First-principles data

## Ca2In2S5 [P-3m1], holes
HSE06 + spin-orbit coupling results
S at carrier concentration 1e+18 cm⁻³ and T = 600 K: 626 μV/K
S at carrier concentration 1e+19 cm⁻³ and T = 600 K: 429 μV/K
S at carrier concentration 1e+20 cm⁻³ and T = 600 K: 237 μV/K
S at carrier concentration 1e+21 cm⁻³ and T = 600 K: 64 μV/K

## InTeS [P21/c], electrons
HSE06 + spin-orbit coupling results
S at carrier concentration 1e+18 cm⁻³ and T = 600 K: -227 μV/K
S at carrier concentration 1e+19 cm⁻³ and T = 600 K: -295 μV/K
S at carrier concentration 1e+20 cm⁻³ and T = 600 K: -130 μV/K